Computed values

At the r²SCAN level, an antimony-on-gallium antisite defect in zinc-blende GaSb (spin state with total moment 1 μB for defect charge +1 and 0 μB for defect charge 0) (remark: one charge would lose its carrier to a band; this method missed its lab check) shows a transition level above valence band (+1/0) of 0.45 eV and a transition level below conduction band (+1/0) of -0.02 eV.
At the r2SCAN+rVV10 level, the reaction Al-O + HBr → Al-Br + H-O of one molecule with one Al-O bond in Al3O3N with an amorphous structure (single bond of length 1.74 Å chosen for a low saddle-point energy, nearest neighbours 2 O and 2 N for the attacked Al and 3 Al for the leaving O, angles to the bond at the latter 90° and 124°) (remark: this method missed its lab check on reaction energies; a learned potential made the glass; other bonds change too; the search is unsure in glasses with a metal; the molecule falls apart with no barrier; the attacked bond doesn't fully break) shows a reaction energy (from the free gas and the empty glass, negative if favourable) of 1.02 eV.
At the r²SCAN level, interstitial oxygen near the SiO2-on-Si0.75Ge0.25(110) interface, Si0.75Ge0.25 strained to Si (8.7 Å into the Si0.75Ge0.25 from interface 1, bonded to 2 Si at charge 0) (remark: one site in one model; shallow levels aren't counted) shows a stable charge across the gap of Si0.75Ge0.25 of 0.00 e.
According to LDA, zb-Al0.75Sc0.25N with 2.08% of the cation sites and 2.08% of the N sites left vacant for charge compensation (zero external stress, random alloy modelled by one Al35Sc12N47 SQS) has a lattice constant a of 4.459 Å.
According to HSE06 on r2SCAN geometries, Ce_Ti-doped TiO2 anatase (I41/amd) at 6.25% Ti-site occupancy (1.8×10^21 cm^-3) (periodic neutral impurities, r2SCAN lattice of the undoped host, spin-orbit coupling neglected) (remark: not checked against measurements) has a band velocity relative to the undoped band's (corrected for the array's band folding, conduction band, at the level that one electron per dopant would reach) of 0.97, a spectral weight kept by the unfolded band (conduction band, at the level that one electron per dopant would reach) of 85 %, a share of the band on Ce (conduction band, at the level that one electron per dopant would reach) of 6.1 % and a share of the band on the replaced atom before doping (conduction band, at the level that one electron per dopant would reach) of 6.0 %.
According to RPBE, a single Ti atom adsorbed on TiN(111) with a monolayer of NH in the positions the next N layer would occupy (adsorbate–surface reactions permitted) (remark: the same calculation in r2SCAN+rVV10 missed its lab check; it reacts with the surface, and a lower structure may well be missing; an idealized termination) has a binding energy against the free atom (positive if bound) of 5.72 eV.
At the r2SCAN+rVV10 level, the band of the Si-O stretch of OH bonded to Si and Zr (one mode per cell) at the reacting site after the step O-SiMe3* + ZrCl4 → O-ZrCl3* + SiMe3Cl (earlier: SiMe3(NMe2) binds at O-H and loses NMe2 as HNMe2) on α-cristobalite SiO2(101) with 4.9 single silanols per nm² (1.6 nm² cell) (remark: the product may have lower forms) shows a mean length of the stretching bonds of 1.671 Å and a Cartesian force constant between the bond's two atoms (along the bond) of 19.4 eV/Å².
At the HSE06 ΔSCF on r2SCAN+rVV10 geometries level, a Hf atom (in a molecule with no bond to the surface; bonded to 4 N) of intact adsorbed Hf(NEtMe)4 on β-Si3N4(0001) with 6.0 NH2 and 6.0 NH per nm² (coverage 0.67 per nm²) (remark: not checked against measurements; less sure for a transition metal in a compound) shows a core-level Hf 4f7/2 binding-energy shift (relative to Hf bonded to 4 N in gaseous Hf(NEtMe)4) of -0.46 eV.
According to r2SCAN on HSE06 geometries, an arsenic substitutional on nitrogen neighboring an iron substitutional on gallium in wurtzite GaN (charge -1, spin 2, about C1 symmetry, nucleus: N with 4 Ga at 1.95 to 1.98 Å, 2.69 Å from the atom with the most spin) has a quadrupole coupling eQVzz/h of ¹⁴N of -0.17 MHz and a net spin on the atom (in its Voronoi cell) of 0.035 electrons.
At the r2SCAN molecular dynamics level, the recoil ejection of H from the surface of aminated monoclinic HfO2(001), with 3.8 bridging NH2 and 3.8 bridging OH per nm² (kick along the outward normal to the H atom, which has 1 H-N bond to the surface and is outermost, 1.06 nm² cell at 0 K, one trajectory after a recoil of 5.673 eV) shows a rise of the H (at 1.75 fs) of 0.53 Å, a rise of the H (at 4.16 fs) of 1.04 Å, a rise of the H (at 7.81 fs) of 1.52 Å, a rise of the H (at 13.73 fs) of 2.03 Å, a rise of the H (at 20.73 fs) of 2.52 Å and a rise of the H (at 28.01 fs) of 3.01 Å.
At the HSE level, a nitrogen substitutional on oxygen neighboring a nitrogen substitutional on oxygen in monoclinic indium gallium zinc oxide InGaZnO4 in P2/m, monoclinic (Ga and Zn ordered in rows, charge -1, spin 1/2, on the O site with 2 Ga and 2 Zn at a mean 2.03 Å and the O site with 2 Ga and 2 Zn at a mean 2.03 Å, about C1 symmetry, nucleus: Ga with 2 N at 1.87 to 1.94 Å and 2 O at 1.90 to 1.98 Å, 1.94 Å from the atom with the most spin) (remark: the isotropic part lacks core polarization) shows an isotropic ⁶⁹Ga hyperfine coupling a of -97.8 MHz and an axial ⁶⁹Ga hyperfine coupling b (A∥ = a + 2b) of -1.64 MHz.
According to rev-vdW-DF2, the band of the Al-O stretch of OH bonded to two Al (2 modes per cell) at the reacting site after the step O-H* + Si(nPr)Cl3 → O-Si(nPr)Cl2* + HCl on surface-hydroxylated α-Al2O3(0001) with bridge-bonded OH at an areal density of 15.3 nm⁻² (cell area 1.4 nm²) (remark: not checked against measurements; the product may have lower forms; less sure, as it couples to atoms that were held) has an infrared intensity (per cell, field normal to the surface) of 13 km/mol.
According to r2SCAN+rVV10//rev-vdW-DF2, the reaction HfHCpCl* → HfH(Cp)* + Cl* on Hf/N-terminated HfN(100) (remark: this method puts whole depositions too far uphill) has a reaction energy (each species adsorbed separately) of 0.43 eV.
At the TASK level, interstitial O near the interfaces of the HfO2/SiO2 stack on Si(110) (depth 0.0 Å in a-SiO2 from interface 1, top Si(110) face/SiO2, binds to 2 Si in charge state +2 and to 2 Si in charge state 0) (remark: one site in one model; shallow levels aren't counted) shows a stable charge across the gap of Si of 0.00 e.
According to HSE06 on r2SCAN+rVV10 geometries, monoclinic (P21/c) Hf0.5Zr0.5O2 with Ca on 6.25% of the cation sites and Ta on 12.5% of the cation sites (stress-free, one quasi-random Hf13Zr13Ta4Ca2O64 cell) (remark: not checked against measurements) has an energy relative to the polar Pca21 phase of -77.7 meV per formula unit.
According to vdW-DF2, MoO2Cl2 adsorbed on bare WC(0001), ending in W (coverage 1.14 per nm², reacted: split into MoCl (on W), 2 × O (on W) and Cl (on W), 2 Mo-O and 1 Mo-Cl bonds opened) (remark: the same calculation in r2SCAN+rVV10 missed its lab check; other products may be lower) has a reactive adsorption energy from the gas (negative if exothermic) of -4.77 eV.
At the PBEsol ΔSCF on r2SCAN geometries level, an Al atom (bonded to 6 O at 1.83 to 2.06 Å; 5.4 Å into the amorphous Al2O3 from the electrode's outer plane) in a stack of metal-insulator-metal stack (amorphous Al2O3, TaN(001) electrodes) (remark: atoms' shifts narrowly missed their lab check; one small model of the interface; the stack has a lower, rebuilt form; the shift's zero is unsure by a few tenths of an eV; the frozen core made Al's shifts 12% off in test molecules) shows a core-level Al 2p binding-energy shift (relative to the mean line 3 to 5.5 Å from the metal in the amorphous Al2O3) of 0.45 eV, an initial-state part of the Al 2p shift (relative to the mean line 3 to 5.5 Å from the metal in the amorphous Al2O3) of 0.32 eV and a final-state (screening) part of the Al 2p shift (relative to the mean line 3 to 5.5 Å from the metal in the amorphous Al2O3) of 0.13 eV.
At the HSE level, missing O atom near the interface of amorphous ZrO2 with amorphous SiO2 (4.1 Å from interface 2 in a-SiO2, coordinated by 2 Si, EF at the a-ZrO2 VBM, chemical potential referenced to O2 molecules) (remark: one site in one model; not converged with the cell's size; not checked against measurements) shows a formation energy (charge +2) of 1.17 eV.
According to LDA + Kubo-Greenwood on PBEsol geometries, randomly placed Zn atoms on Si sites in TiSi2 in Fddd (2.9 per 100 lattice sites, or 4% of the Si sites, atoms at rest, averaged over directions) has a residual resistivity of 20.1 μΩ cm and a residual resistivity per defect concentration of 7.0 μΩ cm per % of sites.
At the r²SCAN level, a-SnO2 with interstitial H (q = -1, hydroxyl site: O coordinated by Sn (2.12 Å), Sn (2.13 Å), next O 2.11 Å away from H) (remark: a learned potential made the glass; this method's wavenumbers just missed their lab check) shows a harmonic O-H stretch wavenumber of 3626 cm-1, a O-H bond length of 0.971 Å and a Bader charge of H of 0.58 e.
According to optB86b-vdW on r2SCAN geometries, interstitial osmium diffusion in hexagonal titanium silicide Ti5Si3 in P6_3/mcm, hexagonal (remark: not checked against measurements; a lower, disordered structure isn't counted) has a migration barrier (along [001]) of 0.07 eV, a migration barrier (in all three dimensions) of 2.92 eV and a solution energy at the highest saddle (against bulk Os) of 1.74 eV.
At the ωB97X-D3(BJ) level, the gas-phase silylation reaction Co(CH2CHCH2)(CO)3 + Si2Cl6 → Co(SiCl3)(CO)3 + SiCl3CH2CHCH2 shows an activation entropy at 298 K and 1 bar (from separated reactants, singlet path) of -212.7 J/(mol K) and a zero-point contribution to the activation enthalpy (from separated reactants, singlet path) of 3.9 kJ/mol.
At the TASK on r2SCAN geometries level, diamond-structure Ge (Fd-3m) in which Mg replaces 1.56% of the atoms (N_Mg = 6.8×10²⁰ cm⁻³) (neutral dopants on a regular lattice, r2SCAN cell of the dopant-free crystal, SOC off, L valley used for the CBM) (remark: not checked against measurements; the band is ill-defined at some k-points; the mass is rough, as the band is strongly mixed) shows a band velocity relative to the undoped band's (corrected for the array's band folding, at the Fermi surface) of 0.86.
According to r2SCAN+rVV10, sphalerite-type GaN with Be and Ge occupying 12.5% and 12.5% of the cation sublattice, respectively (zero external stress, random alloy modelled by one Ga36Be6Ge6N48 SQS) has an effective coordination number of N of 3.9 and a mean bond length of N of 1.909 Å.
At the PBE0-D3(BJ)/SMD//B3LYP-D4 level, the aqueous cleavage of the Ti-N bond of Ti(OH)3-NHTi(OH)3 (a cluster model of the oxidised surface of a nitride of Ti) by Cl⁻ (3 further explicit waters, etchant at 1 mol/L, a path on which the metal first binds the new group) (remark: this method missed its lab check; the metal has fewer neighbors than in many solids, so may react far more easily than its film; the metal may hold too few waters; ωB97M-V's barriers on metals are below measured ones; forms with a further bridge, which can be much lower, were left out) shows a Gibbs energy barrier at 25 °C (largest rise from the reactants or any minimum reached first) of 28.7 kJ/mol and a log10 of the Eyring rate per bond in s⁻¹ (25 °C, 1 mol/L of etchant) of 7.8.
At the r2SCAN+rVV10 level, a C atom (in C4H10Al; bonded to 3 H and C; one of 2 alike) of reacted AlEt3 (split into C4H11AlO (with OH from the slab, with no bond to the surface) and C2H5 (on Si)) on (OH + H)/Si0.5Ge0.5(100) (Si–OH and Ge–H on each dimer, alternate sides of the row) (adsorbed at a surface density of 0.82 × 10¹⁴ per cm²) (remark: one random arrangement of the alloy; other products may be lower) shows a shortest bond length C-H of 1.09 Å, a longest bond length C-H of 1.10 Å, a bond length C-C of 1.54 Å and a height above the adsorbate-free surface's top heavy atom of 2.2 Å.
According to transition-state theory on RPBE with PBEsol's prefactor, a single Mn adatom at a type-A step edge (square microfacet) of Pd(111) (remark: the same calculation in r2SCAN+rVV10 missed its lab check on barriers; the slab's magnetism may be an artefact) has a rate per path of descending the step by a hop (25 °C) of 5400 s⁻¹, a rate per path of descending the step by a hop (100 °C) of 290000 s⁻¹, a rate per path of descending the step by a hop (250 °C) of 2.7e+07 s⁻¹ and a rate per path of descending the step by a hop (400 °C) of 3.4e+08 s⁻¹.
According to LAK on r2SCAN geometries, an O atom (bonded to 2 Ga and 1 Zn; 2.90 Å from the defect) at an O vacancy (charge 0; the missing O was bonded to 2 Ga and 1 Zn; nearest metals Ga at 1.5 Å, Ga at 1.5 Å, Zn at 2.0 Å, Ga at 2.9 Å and Zn at 3.5 Å) in amorphous phase of In-Ga-Zn-O with 1:3:2 cation stoichiometry (remark: such values missed their lab check; a learned potential made the glass) has a quadrupole coupling C_Q of ¹⁷O of 5.25 MHz.
At the rev-vdW-DF2//r2SCAN+rVV10 level, the etch step *OH + *OH → *O + H2O(g) (H2O forming from OH and a neighbouring OH; once the site has reacted with 2 HF) on clean bixbyite-type In2O3(111) (1.78 nm² surface cell) (remark: not checked against measurements; the initial surface may have a lower form) shows a reaction energy (to the separated products) of 2.49 eV.
According to LAK on r2SCAN geometries, an In atom (bonded to 6 O at 2.09 to 2.33 Å) in amorphous indium gallium oxide with an atomic In:Ga ratio of 3:1 (melt-quench model no. 7, without defects) (remark: such values missed their lab check, which had only other elements; a learned potential made the glass; the sign means little, as η is near 1) has a quadrupole coupling C_Q of ¹¹⁵In of 184 MHz.
At the r²SCAN level, the V_Al–He complex in cubic intermetallic AuAl2 in Fm-3m, cubic (He adjacent to 7 Al and 6 Au) (remark: rough, from a coarse k-mesh) shows a relaxation volume of 1.1 Å³.
According to r2SCAN molecular dynamics, the recoil ejection of GeF from the surface of initially bare Ge(100), with buckled dimers (p(2×2)), then modified (added F: 6.3 per nm²) (kick along the outward normal to the group GeF as a whole, which has 3 Ge-Ge bonds to the surface and whose Ge lies 1.64 Å below the highest atom, 1.28 nm² cell at 0 K) (remark: not checked against measurements) has an outward kinetic energy left to the GeF once it has escaped (estimated after a recoil of 6.209 eV) of 0.34 eV and an outward kinetic energy left to the GeF once it has escaped (estimated after a recoil of 6.898 eV) of 1.10 eV.